Calculated properties

Compound	Symmetry	System	Functional	Calculated minimum direct energy gap [eV]
SrBi$_2$O$_6$	No. 162	-	PBEsol+D3(BJ)	1.613
MgHgO2	Pmmn	-	hybrid DFT (HSE06)	0.912
thortveitite-type scandium pyrogermanate	No. 12	-0.75% isotropic strain within the (100) plane	DFT (r2SCAN)	5.232
ordered Sc$_{0.2}$In$_{0.6}$Al$_{0.2}$N	No. 160	+1% uniaxial deformation along [1$\bar{1}$00]	BLYP	0.719